Crystal & Space group & Case & Functional & Remark & Calculated lowest direct band-gap energy E_dir [eV] & lab value \\
\hline
AgAuI2 & P3m1, no. 156 & - & DFT-LDA & - & 0.613 & - \\
WMoO6 & - & 2D sheet, +1.5% uniaxial strain along a shortest lattice vector, other dimensions held & PBEsol+U & - & 2.357 & - \\
HfZrSeS3O2 & - & sheet, -1% biaxial strain in its plane & HSEsol & - & 2.164 & - \\
Pb2TiSnO6 & Pmm2, no. 25 & - & revTPSS & - & 2.007 & - \\
Mg2SbCl & R3m & - & HSE & - & 1.308 & - \\
Pb2HfTiS6 & Amm2, no. 38 & - & optB88-vdW & - & 1.081 & - \\
WMoS2Te2 & P3m1, no. 156 & +1.5% biaxial strain in the (0001) plane, other dimensions held & DFT-LDA & doubtful: the gap is so narrow that the bands may be crossed or inverted & 1.161 & - \\
Mg4GeSiO8 & P3m1, no. 156 & +3% biaxial strain in the (0001) plane & GGA-PBEsol & - & 3.567 & - \\
CdSnS2 & R3m, no. 160 & - & HSE06@PBE & - & 1.421 & - \\
Sr3MgPtO6 & R-3c & +1.6% uniaxial strain along [1-100] & revPBE & - & 2.838 & - \\
AlAsS2Se2 & P-4 & +2% uniaxial strain along [110] & SCAN & - & 1.414 & - \\
InAlN2 & P3m1, no. 156 & at 6 GPa & GW (G0W0 from LDA) & - & 1.968 & Al0.5In0.5N (alloy, wurtzite, P63mc): optical gap = 2.56 eV (film, sputtered on sapphire, degenerate n-type 10^20-10^21 cm-3, Burstein-Moss shifted) \\
Sr2ZnS3 & Pnma, no. 62 & - & HSE06@PBE & - & 3.488 & - \\
CdTeMoO6 & - & sheet, +1.5% biaxial strain in its plane & GGA-PBE & - & 3.314 & - \\
MgHgZnTe3 & Cm & on the lattice of CdHgZnTe3 & HSE06@PBE & - & 1.508 & - \\
Al2AsSb & P3m1, no. 156 & -3% biaxial strain in the (0001) plane, other dimensions held & B3PW91 & - & 1.593 & - \\
MgSnS3 & P1, no. 1 & - & GW (G0W0 from PBE) & - & 1.723 & - \\
BaTiO3 & Amm2 & -0.8% biaxial strain in the (001) plane & GW (G0W0 from PBE) & - & 3.859 & unstrained BaTiO3 (tetragonal, P4mm): smallest direct gap = 3.05 eV (single crystal, 298 K, from k^2 extrapolation, optical absorption edge) \\
Cd4Hg2SeS5 & P3m1, no. 156 & +1.5% biaxial strain in the (11-20) plane & r²SCAN & - & 0.489 & - \\
SrCaMg4Sb4 & P2/m, no. 10 & - & PBEsol+U & - & 0.768 & - \\
Nowotny–Juza LiZnP & - & - & PBEsol+D3 & - & 1.891 & - \\
YScInN3 & P3m1, no. 156 & - & B3LYP & - & 3.617 & - \\
TlScTe2 & R-3m & - & GGA-PBEsol & doubtful: the gap is so narrow that the bands may be crossed or inverted & 0.452 & - \\
PbFCl-type YOCl & - & +3% biaxial strain in the (001) plane, other dimensions held & GW (G0W0 from PBEsol) & - & 7.108 & - \\